The tellurium–vacancy pair in silicon (charge +1, spin 1/2, about Cs symmetry, nucleus: Si with 3 Si at 2.35 to 2.48 Å, 3.7 Å from the atom with the most spin, mean of 2 alike) was studied in HSE06 (remark: the isotropic part lacks core polarization), where its isotropic ²⁹Si hyperfine coupling a equals -27.0 MHz and its axial ²⁹Si hyperfine coupling b (A∥ = a + 2b) equals -2.00 MHz.